r2SCAN ΔSCF on r2SCAN+rVV10 geometries run on pristine monoclinic HfO₂(001), surface Hf atom (bonded to 4 O, and to 2 O of the adsorbate; 0.8 Å below the adsorbate-free surface's top heavy atom) beside intact adsorbed Mo(CO)6, θ = 0.95 nm⁻² (remark: its lab check passed, but had no case like this; the surface is metastable, as it has a lower form; its calibration, in a metal, may not carry over; a bond of the surface opens; less sure, as electrons probably drifted into a level that the hole pulls down; less sure for a transition metal in a compound) finished: Hf 4f7/2 BE (vs. E_vac of the adsorbate-free surface, one-point calibration to experiment) = 22.26 eV